1. Bi1 In2 Ir1 O8 in Cmmm, No. 65, calculated at 300 K: r²SCAN intragranular κ_lat along the a axis (grain size 100 nm) 9.1 W m⁻¹ K⁻¹, intragrain lattice thermal conductivity along b for a grain size of 100 nm 6.3 W m⁻¹ K⁻¹, lattice contribution to the thermal conductivity along c within one grain of size 100 nm 12 W m⁻¹ K⁻¹
2. Al2 In1 N3 in Cmc21, No. 36: r²SCAN root-mean-square displacement of In along one axis at 298 K 0.063 Å, root-mean-square displacement of Al along one axis at 298 K 0.058 Å, root-mean-square displacement of N along one axis at 298 K 0.063 Å
3. CrVO4-type InPO4 in Cmcm, at 600 K: r²SCAN intragranular κ_lat along the a axis (grain size 100 nm) 4.8 W m⁻¹ K⁻¹, intragrain lattice thermal conductivity along b for a grain size of 100 nm 2.5 W m⁻¹ K⁻¹, lattice contribution to the thermal conductivity along c within one grain of size 100 nm 3.4 W m⁻¹ K⁻¹
4. Bi2 S1 Se2 in R-3m, No. 166, calculated at 300 K: r2SCAN+rVV10 median heat-carrier speed in the most thermally conductive direction 1.3 km s⁻¹, median τ of heat-carrying phonons along the κ_max direction 18 ps